First-principles data

Calculations on YAuGe (P63mc) with PBEsol (remark: doubtful) yield a density of electronic states g(E) within roughly 0.2 eV on either side of the Fermi level of 0.153 states/eV per atom. With rSCAN, we obtain for B1 NaCl an electron effective mass m* of 0.40 m₀.